First-principles data

monoclinic Sc2Co2Ge (C2/c) by r²SCAN → elastic modulus c44 46.9 GPa, elastic modulus c55 55.3 GPa, elastic modulus c66 63.9 GPa, elastic modulus c15 -20.1 GPa, elastic modulus c25 9.0 GPa, elastic modulus c35 -8.0 GPa
Rh2SnBi (Pmc21) by r²SCAN → elastic modulus c11 184 GPa, elastic modulus c12 90.7 GPa, elastic modulus c13 121 GPa, elastic modulus c22 143 GPa, elastic modulus c23 112 GPa, elastic modulus c33 219 GPa
orthorhombic Ca4BiNSe (Cmcm) by r²SCAN+rVV10 → elastic modulus c44 27.5 GPa, elastic modulus c55 49.1 GPa, elastic modulus c66 26.2 GPa
Y6SnSe2S3 (C2/m) by r²SCAN → elastic modulus c11 184 GPa, elastic modulus c12 29.8 GPa, elastic modulus c13 33.7 GPa, elastic modulus c22 137 GPa, elastic modulus c23 77.3 GPa, elastic modulus c33 138 GPa
monoclinic C16H14K2N6O5 (C2) by r²SCAN+rVV10 → elastic modulus c44 8.8 GPa, elastic modulus c55 8.6 GPa, elastic modulus c66 2.5 GPa, elastic modulus c15 -7.7 GPa, elastic modulus c25 0.3 GPa, elastic modulus c35 -0.7 GPa
Ba2GeTe2Se2 (P21/m) by r²SCAN+rVV10 → elastic modulus c11 47.3 GPa, elastic modulus c12 18.2 GPa, elastic modulus c13 21.4 GPa, elastic modulus c22 58.1 GPa, elastic modulus c23 16.8 GPa, elastic modulus c33 52.6 GPa
monoclinic BaAuSbSe3 (P2_1/m) by r²SCAN+rVV10 → elastic modulus c44 20.7 GPa, elastic modulus c55 14.6 GPa, elastic modulus c66 40.2 GPa, elastic modulus c15 -7.5 GPa, elastic modulus c25 0.0 GPa, elastic modulus c35 -0.8 GPa
orthorhombic LaY2TaO7 (Cmcm) by r²SCAN → elastic modulus c44 99.9 GPa, elastic modulus c55 90.5 GPa, elastic modulus c66 90.3 GPa
chervetite (Pb2V2O7) by r²SCAN → elastic modulus c44 16.2 GPa, elastic modulus c55 16.9 GPa, elastic modulus c66 13.1 GPa, elastic modulus c15 -3.5 GPa, elastic modulus c25 5.4 GPa, elastic modulus c35 14.3 GPa
tetragonal FePd4Pt4 (I4/mmm) by r²SCAN → elastic modulus c11 345 GPa, elastic modulus c12 127 GPa, elastic modulus c13 186 GPa, elastic modulus c33 278 GPa, elastic modulus c44 103 GPa, elastic modulus c66 49.8 GPa
monoclinic Ba2Mg6Zn (C2/m) by r²SCAN → elastic modulus c44 12.3 GPa, elastic modulus c55 18.6 GPa, elastic modulus c66 11.3 GPa, elastic modulus c15 3.8 GPa, elastic modulus c25 -1.1 GPa, elastic modulus c35 -6.0 GPa
cubic Pt2Sc2O7 (Fd-3m) by r²SCAN → elastic modulus c11 394 GPa, elastic modulus c12 142 GPa, elastic modulus c44 110 GPa
orthorhombic YZrS3 (Pnma) by r²SCAN → elastic modulus c11 145 GPa, elastic modulus c12 69.6 GPa, elastic modulus c13 83.9 GPa, elastic modulus c22 190 GPa, elastic modulus c23 62.4 GPa, elastic modulus c33 107 GPa
triclinic C14H11ErN2O11 (P-1) by r²SCAN+rVV10 → elastic modulus c44 9.0 GPa, elastic modulus c55 12.7 GPa, elastic modulus c66 18.6 GPa, elastic modulus c14 -5.3 GPa, elastic modulus c15 0.4 GPa, elastic modulus c16 -8.7 GPa
Pb2(HF2)(PF6)F2 (P-1) by r²SCAN+rVV10 → elastic modulus c24 2.0 GPa, elastic modulus c25 1.9 GPa, elastic modulus c26 8.4 GPa, elastic modulus c34 -0.8 GPa, elastic modulus c35 3.9 GPa, elastic modulus c36 -2.1 GPa
orthorhombic BaAg2GaSe4 (I222) by r²SCAN+rVV10 → elastic modulus c11 102 GPa, elastic modulus c12 52.0 GPa, elastic modulus c13 31.3 GPa, elastic modulus c22 81.6 GPa, elastic modulus c23 28.0 GPa, elastic modulus c33 58.5 GPa